Simulation summary

crystal & space group & system & method & remark & result \\
\hline
Sr$_3$NbTi$_2$O$_9$ & #123 & - & PBE & - & electronic DOS in a window of about ±0.4 eV centered on the Fermi energy 0.182 states/eV per atom \\
cubic double perovskite Ba$_2$CaOsO$_6$ & - & substitutional Rb on the Ba site (RbBa), 1 in 8 & PBEsol & not the ground state; doubtful & electronic DOS in a window of about ±0.4 eV centered on the Fermi energy 0.451 states/eV per atom; electron spin polarization in an energy window around E$_F$ 40.44 % \\
W$_2$Cr$_2$CN & #99 & neutral Cr on the W site (CrW) (next to 1 C and 4 N), 24-atom cell & PBE & - & electronic DOS in a window of about ±0.4 eV centered on the Fermi energy 0.507 states/eV per atom; electron spin polarization in an energy window around E$_F$ 5.67 %; M$_{tot}$ per cell 1.475 μB; largest atomic spin magnetic moment 2.067 μB \\
Ga$_2$Al$_2$N$_3$P & #25 & neutral N vacancy (VN) (site 2 of 3), 32-atom cell & PBE & - & electronic DOS in a window of about ±0.4 eV centered on the Fermi energy 0.101 states/eV per atom \\